monoclinic HgCu2SiTeS3 (Cm) was studied in r2SCAN, where its calculated E_gap equals 0.5 eV.
Within HSE06, tetragonal Mn2RaSb2 (I4/mmm) is found to have a calculated E_gap of 1.0 eV.